Simulation summary

Compound, Case, Functional, Remark, ²⁹Si isotropic hf coupling (A_xx + A_yy + A_zz)/3 [MHz], ²⁹Si dipolar hyperfine coupling T (A∥ = a_iso + 2T) [MHz]
Si, "complex formed by a C substitutional and a Zn substitutional, charge -1, spin 1/2, about Cs symmetry, nucleus: Si with 3 Si at 2.33 to 2.37 Å and 1 Zn at 2.51 Å, with the most spin, mean of 2 alike", PBEsol on HSE06 geometries, the isotropic part lacks core polarization, -89.8, -17.8